Calculated properties

At the DFT-r2SCAN level, rhombohedral Y$_{2}$ZrFe$_{9}$ in R$\bar{3}$m, rhombohedral shows a cell volume per atom of 15 Å^3/atom.
According to DFT-r2SCAN, monoclinic Ba$_{2}$ZnGe$_{2}$ in C2/m, monoclinic has a cell volume per atom of 28 Å^3/atom.
At the DFT-r2SCAN level, tetragonal Ca$_{2}$MgAuN in P4/mmm, tetragonal shows a cell volume per atom of 20 Å^3/atom.
According to r2SCAN+U, monoclinic Sr$_{2}$NiNbO$_{6}$ in C2/m, monoclinic has a cell volume per atom of 12 Å^3/atom.
According to r2SCAN+U, CuGa2O4 in I41/amd has a cell volume per atom of 10 Å^3/atom.
According to DFT-r2SCAN, FeNi14Zn in Amm2 has a cell volume per atom of 11 Å^3/atom.
According to DFT-r2SCAN, tetragonal CeAc$_{4}$N$_{5}$ in I4, tetragonal has a cell volume per atom of 20 Å^3/atom.
At the DFT-r2SCAN level, tetragonal Sc$_{2}$ZrSnC in P4/mmm, tetragonal shows a cell volume per atom of 19 Å^3/atom.
According to DFT-r2SCAN, orthorhombic Li$_{2}$AgCl$_{3}$ in Fdd2, orthorhombic has a cell volume per atom of 22 Å^3/atom.
According to DFT-r2SCAN, hexagonal Sc$_{2}$Pd in P$\bar{6}$2m, hexagonal has a cell volume per atom of 21 Å^3/atom.
According to r2SCAN+rVV10, SnP in P-3m1 has a cell volume per atom of 25 Å^3/atom.
According to r2SCAN+rVV10, triclinic C$_{10}$H$_{14}$Cl$_{2}$N$_{8}$O$_{3}$ in P$\bar{1}$, triclinic has a cell volume per atom of 10 Å^3/atom.
At the DFT-r2SCAN level, orthorhombic La$_{5}$IrGe$_{2}$ in Pbam, orthorhombic shows a cell volume per atom of 29 Å^3/atom.
At the DFT-r2SCAN level, monoclinic SrGeRuO$_{5}$ in C2/c, monoclinic shows a cell volume per atom of 13 Å^3/atom.
According to DFT-r2SCAN, tetragonal Sc$_{3}$NbRu$_{4}$ in I4/mmm, tetragonal has a cell volume per atom of 16 Å^3/atom.
According to r2SCAN+rVV10, monoclinic KLiTlBr$_{3}$ in P2$_{1}$/m, monoclinic has a cell volume per atom of 34 Å^3/atom.
According to r2SCAN+rVV10, triclinic C$_{14}$H$_{26}$N$_{4}$O$_{8}$S in P1, triclinic has a cell volume per atom of 9 Å^3/atom.
According to DFT-r2SCAN, orthorhombic ordered ScIn$_{1.5}$Ga$_{1.5}$ in Pmmm, orthorhombic has a cell volume per atom of 20 Å^3/atom.
According to DFT-r2SCAN, rhombohedral Sr$_{2}$Mg$_{3}$Al in R$\bar{3}$m, rhombohedral has a cell volume per atom of 29 Å^3/atom.
According to DFT-r2SCAN, Au13Ga5 in Pm has a cell volume per atom of 17 Å^3/atom.
According to DFT-r2SCAN, monoclinic La$_{2}$Ge$_{2}$Si in C2/m, monoclinic has a cell volume per atom of 25 Å^3/atom.
At the DFT-r2SCAN level, Rb3Ho2ErO6 in C2/m shows a cell volume per atom of 17 Å^3/atom.
At the DFT-r2SCAN level, Ca3Ag3SbP2 in P-62m shows a cell volume per atom of 21 Å^3/atom.
At the DFT-r2SCAN level, tetragonal BaIrZn$_{2}$Al in P4/mmm, tetragonal shows a cell volume per atom of 23 Å^3/atom.
At the r2SCAN+rVV10 level, rhombohedral HgThCl$_{6}$ in R$\bar{3}$, rhombohedral shows a cell volume per atom of 28 Å^3/atom.
According to DFT-r2SCAN, trigonal BaYPd$_{2}$As$_{2}$ in P$\bar{3}$m1, trigonal has a cell volume per atom of 23 Å^3/atom.
At the DFT-r2SCAN level, K2ZnGeF6 in R-3 shows a cell volume per atom of 15 Å^3/atom.
At the DFT-r2SCAN level, orthorhombic Ce$_{2}$HfVN$_{5}$ in Cmc2$_{1}$, orthorhombic shows a cell volume per atom of 13 Å^3/atom.
At the r2SCAN+rVV10 level, monoclinic ordered Sr$_{0.5}$Ca$_{0.5}$At$_{2}$ in P2/m, monoclinic shows a cell volume per atom of 46 Å^3/atom.
At the r2SCAN+U+rVV10 level, rhombohedral K$_{4}$VBr$_{6}$ in R$\bar{3}$c, rhombohedral shows a cell volume per atom of 31 Å^3/atom.
According to DFT-r2SCAN, orthorhombic Ca$_{3}$Rh$_{2}$Zn$_{9}$ in Immm, orthorhombic has a cell volume per atom of 18 Å^3/atom.
At the DFT-r2SCAN level, Ti2MoRh9 in P4/mmm shows a cell volume per atom of 14 Å^3/atom.